DFT results

Crystal	Symmetry	System	Method	Remark	Result
gaseous SiF2(SMe)	-	name: difluoro(methanethiolato)silicon	binary-encounter-Bethe (BEB) theory on Hartree-Fock orbitals with an ωB97M-V threshold	not checked against measurements	total electron impact ionisation cross-section at 10 eV 0.151 Å²; total electron impact ionisation cross-section at 12 eV 0.566 Å²; total electron impact ionisation cross-section at 15 eV 1.46 Å²; total electron impact ionisation cross-section at 20 eV 3.31 Å²; total electron impact ionisation cross-section at 30 eV 6.60 Å²; total electron impact ionisation cross-section at 50 eV 9.51 Å²
reaction Ru(EtCp)(dmpd)* → Ru(cyclo[C(CHCH3)CHCHCHCH])(dmpd)* + H* on Ru(0001) precovered with 5.0 H per nm²	-	1.59 nm² cell, dmpd: 2,4-dimethylpentadienyl	rev-vdW-DF2	this method missed its lab check on clean surfaces' barriers; the search may have missed a lower arrangement of the layer; any barrier to entering the layer is left out	saddle-point energy with respect to the gaseous reactant -1.13 eV
In-Zn-O in the amorphous phase (In:Zn at. ratio 1:5)	-	Zn atom (bonded to 4 O; 3.82 Å from the defect) at an O vacancy (charge 0; the missing O was bonded to 3 In; nearest metals In at 1.8 Å, In at 1.9 Å, In at 2.3 Å, Zn at 3.1 Å and Zn at 3.2 Å)	r2SCAN	not checked against measurements; a learned potential made the glass; with the core hole its sign may differ	initial-state Zn 1s core-level shift (CLS) from the mean Zn binding energy in the defect-free film 0.04 eV; initial-state contribution to the Zn 1s binding energy shift, referenced to the same atom with no defect present 0.07 eV
aqueous SiF$_3$-CH(SiH$_3$)$_2$ + H2O reaction (Si–C cleavage, cluster model of SiC or SiCO)	-	neat H₂O, associative path, 3 added explicit H₂O	PBE0-D3(BJ)/SMD//B3LYP-D4	this method missed its lab check	maximum Gibbs energy rise from the reactants or any minimum to a later transition state at 25 °C 142.5 kJ mol⁻¹; log10 of the pseudo-first-order Eyring rate constant per bond in s⁻¹ at 25 °C in pure water -12.2
amorphous In2O3	-	O atom (bonded to 3 In; 2.83 Å from the defect) at interstitial H (charge +1; as a hydroxyl; nearest metals In at 2.6 Å, In at 2.6 Å, In at 2.6 Å, In at 3.1 Å and In at 3.5 Å)	HSE06 on r²SCAN geometries	such values missed their lab check; a learned potential made the glass	C_Q(¹⁷O) 5.52 MHz
MgO	Fm-3m	Na on Mg's site, with the pure elements as reservoirs	HSE06	not checked against measurements	energy of defect formation with the Fermi level at the gap centre 2.70 eV; thermodynamically stable charge state at E$_F$ = E$_{VBM}$ + E$_g$/2 -1 e; formation energy at the VBM for charge state 0 5.66 eV; formation energy at the VBM for charge state -1 5.96 eV
the reaction H2* + Cl* → HCl* + H* on Rh(111) precovered with 4.0 Cl per nm²	-	1.01 nm² cell	rev-vdW-DF2	this method missed its lab check on clean surfaces' barriers; a stray imaginary mode, so a lower structure may lie near; DFT didn't follow the whole path; the clean surface's value is doubtful; it binds differently on the clean surface; the top lies below the separated reactants or products	ΔE$_{TS}$ relative to the clean surface (gas-phase reference for both) -0.54 eV
Si_Cu substitutional defect at the (112) symmetric [1$\bar{1}$0]-tilt grain boundary in θ-CuAl$_2$	-	solute coverage of one atom per 0.83 nm²	r2SCAN	not checked against measurements; the fracture surfaces are metastable	Rice-Wang embrittlement energy per solute atom, signed negative for embrittlers and positive for cohesion enhancers, solute not redistributed after cleavage -0.44 eV; ΔW$_{sep}$ per unit area, no solute redistribution after cleavage -0.09 J m⁻²; surface segregation energy from a substitutional site in bulk CuAl$_2$, solute left at its as-cleaved site (negative if bound) -0.24 eV
monoclinic ScAl$_7$N$_8$	Cm, no. 8	Ni substitutional on Al, ordered alloy, Wyckoff position 2a, coordinated by 4 N at an average distance of 1.91 Å	r²SCAN with HSE06 band edges	such peaks were too low in GaN; this method missed its lab check on levels	emission peak energy for radiative electron capture in charge state 0 2.24 eV
Fe interstitial within a freestanding 2H-MoSe$_2$ monolayer	-	-	HSE06	the same atoms are lower as another defect; such values missed their lab check	trap level E$_t$ − E$_v$ (+1/0) 1.13 eV; donor ionization energy (+1/0) 0.84 eV; vacuum-aligned ε(+1/0) -4.59 eV; acceptor ionization energy (0/-1) 1.70 eV; trap depth E$_c$ − E$_t$ (0/-1) 0.28 eV; vacuum-aligned ε(0/-1) -4.02 eV
In-Ga-O in the amorphous phase (In:Ga at. ratio 3:1)	-	O atom (bonded to 2 In and 1 Ga; to 3 In and 1 Ga without the defect; 2.84 Å from the defect) at interstitial H (charge +1; as a hydroxyl; nearest metals In at 2.7 Å, In at 2.8 Å, In at 2.8 Å, In at 3.0 Å and In at 3.0 Å)	r2SCAN	not checked against measurements; a learned potential made the glass; includes a lasting rearrangement of the glass; without the cell's charged background, about 0.2 eV higher per unit of positive charge; with the core hole its sign may differ	initial-state O 1s core-level shift (CLS) from the mean O binding energy in the defect-free film -0.18 eV; initial-state contribution to the O 1s binding energy shift, referenced to the same atom with no defect present -0.77 eV
InGaZnO$_4$ (amorphous, quench rate = 270 K/ps)	-	Zn atom (bonded to 4 O at 1.90 to 2.00 Å), quenched structure 1, no defects	r²SCAN with semicore states	such values missed their lab check; a learned potential made the glass	electric quadrupole interaction constant C_Q(⁶⁷Zn) -20.8 MHz
clean Si(100)-p(2×2) surface with asymmetric dimers	-	Si atom (bonded to 4 O) of intact adsorbed Si(OEt)4, adsorption density 0.85 nm⁻²	PBEsol ΔSCF on r²SCAN+rVV10 geometries	its lab check passed, but had no case like this; at best metastable, as a reacted form is lower	Si 2p3/2 XPS binding energy referred to the vacuum level of the surface before adsorption and calibrated to a single measured peak 108.13 eV; Si 2p3/2 BE shift from the substrate signal 3.79 eV
As-terminated In$_{0.5}$Ga$_{0.5}$As(001) capped with Al$_2$O$_3$	-	model's 4 As atoms bonded to one Al, one Ga and one In in the In0.5Ga0.5As in a stack	PBEsol on HSE06 geometries	atoms' shifts narrowly missed their lab check; one small model of the interface; the alloy is an ordered stand-in	mean initial-state As 3d binding energy shift relative to the average in the In$_{0.5}$Ga$_{0.5}$As interior -0.65 eV; minimum As 3d binding-energy shift in the initial-state approximation, referenced to the mean line inside the In$_{0.5}$Ga$_{0.5}$As -0.83 eV; max. initial-state As 3d CLS (vs. In$_{0.5}$Ga$_{0.5}$As-interior average) -0.37 eV
gaseous ZnH(OH)	-	name: hydrido(hydroxo)zinc	ωB97M-V//ωB97X-D3(BJ)	-	oxygen 2p content of the orbital vacated by vertical electron removal 95 %; r$_{rms}$ of the orbital vacated on vertical ionisation 1.0 Å
4H-SiC	-	B substitutional on C, 4H polytype, charge +1, spin 1, on the quasi-cubic site of C, about Cs symmetry, nucleus: C with 4 Si at 1.88 to 1.90 Å, 3.09 Å from the atom with the most spin, mean of 4 alike	r²SCAN on HSE06 geometries	the ground state is unsure	site spin magnetisation (Voronoi-cell integration) 0.072 electrons
gaseous GaMe2(OSiMe3)	-	name: dimethyl(trimethylsiloxo)gallium	binary-encounter-Bethe (BEB) theory on Hartree-Fock orbitals with an ωB97M-V threshold	not checked against measurements	total electron impact ionisation cross-section at 70 eV 21.6 Å²; total electron impact ionisation cross-section at 100 eV 21.2 Å²; total electron impact ionisation cross-section at 200 eV 17.0 Å²; total electron impact ionisation cross-section at 500 eV 10.1 Å²; total electron impact ionisation cross-section at 1000 eV 6.23 Å²
fluorine-on-oxygen substitutional defect in amorphous indium-gallium-zinc oxide (In:Ga:Zn molar ratio of 3:1:2)	-	at an O site with original In–O bond lengths of 2.03, 2.05 and 2.08 Å	HISS	a learned potential made the glass; not checked against measurements; one site in one model	ΔE for filling V_O with ½F$_2$ (q = 0 → +1, E$_F$ = E$_{CBM}$, negative if favorable) -4.34 eV; ΔE for filling V_O with ½F$_2$ (q = +2 → +1, E$_F$ = E$_{CBM}$, negative if favorable) -5.98 eV
elementary step AlH$_2$(N(CH$_3$)$_3$)* → AlH$_2$* + N(CH$_3$)$_3$* over the Al/Ni-terminated NiAl(110) slab	-	-	rev-vdW-DF2	-	length of the breaking Al-N bond in the transition state 3.65 Å; rigid-slab imaginary frequency at the first-order saddle point, given as a positive number 42 cm⁻¹; q$_{Bader}$(ads) at the TS 0.53 e; ΔE$_{ZPE}$‡ for the forward reaction -0.07 eV
alpha-cristobalite SiO$_2$ (101) surface carrying 4.9 × 10¹⁴ single silanols/cm²	-	band of the rock of CH3 bonded to N (the 4th highest in wavenumber of 5 such; 4 modes per cell) at the reacting site after the step O-H* + SiMe2(NMe2)2 → O-SiMe(NMe2)2* + CH4, 1.6 nm² per periodic cell	r²SCAN+rVV10	such values missed their lab check in r2SCAN+rVV10; the product may have lower forms	intensity-weighted mean harmonic frequency 1107 cm⁻¹; harmonic wavenumber after deuteration (H → D) 843 cm⁻¹
interstitial F in a Pt(111)/m-HfO$_2$(010)/Pt(111) stack	-	distance to the outermost electrode plane 1.9 Å, interface 1, sheet density 9.4×10¹³ cm⁻²	LAK	one site in one model; run without spin	change in the electrode's Bader electron count caused by the defect -0.59; atoms-in-molecules (AIM) net charge on the fluorine atom -0.79 e
AlMe2Cl adsorbed on amorphous Si3N4 with 4.3 NH2 and 4.3 NH per nm²	-	molecular adsorption, coverage 0.86 nm⁻²	ωB97M-V//r²SCAN+rVV10	not checked against measurements; one small patch, and a learned potential made the glass; counts from the monomer, though the vapour can be largely dimers; the surface is metastable, as it has a lower form	E$_{ads}$ (negative for stable adsorption) -2.00 eV
an isolated pair of neutral Na and Cs atoms	-	lowest electronic state found, relative to the separate atoms	scalar-relativistic LDA	not checked against measurements	interatomic potential energy U(r) at r = 0.6 Å 676.2 eV; interatomic potential energy U(r) at r = 0.7 Å 418.2 eV; interatomic potential energy U(r) at r = 0.8 Å 258.7 eV; interatomic potential energy U(r) at r = 0.9 Å 163.2 eV; interatomic potential energy U(r) at r = 1 Å 106.7 eV; interatomic potential energy U(r) at r = 1.1 Å 72.64 eV
cubic Nb	Im$\bar{3}$m, no. 229	migration of the Nb vacancy, diffusion of a constituent element	PBEsol on r²SCAN geometries	-	activation energy for diffusion including vacancy formation, thermal equilibrium vacancies 3.43 eV
amorphous multicomponent oxide with In, Ga and Zn cations in a mole ratio of 2:1:1	-	O atom (bonded to 2 In and 1 Ga at 1.81 to 2.09 Å), quenched structure 5, no defects	r²SCAN with semicore states	such values missed their lab check; a learned potential made the glass	C_Q(¹⁷O) 4.37 MHz
gaseous Zn(SiMe3)	-	name: (trimethylsilyl)zinc	ωB97M-V//ωB97X-D3(BJ)	not checked against measurements	vertical ionisation energy (VIE) 6.20 eV; IE_ad 5.87 eV; E(neutral) − E(anion) with both at the neutral equilibrium geometry 0.56 eV; adiabatic electron affinity 0.85 eV; anion VDE 1.08 eV
wurtzite GaN	P63mc	interstitial Ni	r²SCAN with HSE06 band edges	a lower state may be missing; less sure for a partly filled d or f shell; the host's gap may be too narrow	trap level E$_t$ − E$_v$ (+2/+1) 1.27 eV; trap depth E$_c$ − E$_t$ (+2/+1) 1.95 eV; trap level E$_t$ − E$_v$ (+1/0) 2.05 eV; donor ionization energy (+1/0) 1.17 eV
conversion of adsorbed NH$_2$ and adsorbed oxygen into adsorbed NH and adsorbed OH on Pt(111)	-	-	r²SCAN+rVV10//rev-vdW-DF2	the same calculation in rev-vdW-DF2 missed its lab check	E$_{act}$ vs. separately adsorbed reactants 1.09 eV
Ce-doped m-ZrO$_2$ (P21/c), 12.5 cat% Ce	-	-2% biaxial strain relative to the polar phase's (001) plane, lowest-energy orientation for this phase, one Zr$_{28}$Ce$_4$O$_{64}$ SQS cell	r2SCAN	not checked against measurements; the monoclinic phase is strongly distorted	shortest axis of the pseudocubic unit cell 5.021 Å; intermediate axis length of the pseudocubic unit cell 5.217 Å; largest pseudocubic lattice parameter 5.478 Å
aqueous [Mo(NO3)(H2O)5]²⁺	-	octahedral, quartet, ligand bound by 1 O; ligand, in any protonation state: nitrate	ωB97M-V/SMD//B3LYP-D4 with no outer waters	-	ligand O–Mo Wiberg bond order 0.43; lowest Mo–O(H2O) WBI 0.36; highest Wiberg bond index (WBI) between Mo and a coordinated water molecule 0.39
*CH$_3$CCH → *CH$_3$CC + *H over Ni(111)	-	-	r²SCAN+rVV10//rev-vdW-DF2	the same calculation in rev-vdW-DF2 missed its lab check	E$_a$ from the adsorbed reactant 1.06 eV; saddle-point energy with respect to the gaseous reactant -1.81 eV
clean (10$\bar{1}$0)-oriented slab of wurtzite ZnO	-	reaction Zn* + 2 CH3OH(g) → Zn vacancy holding 2 H + Zn(OCH3)2(g) at a top Zn atom (originally bonded to 3 O), 1.34 nm² slab cell	RPBE//r²SCAN+rVV10	r2SCAN+rVV10 missed its lab check on which materials etch	overall reaction energy per atom removed 0.44 eV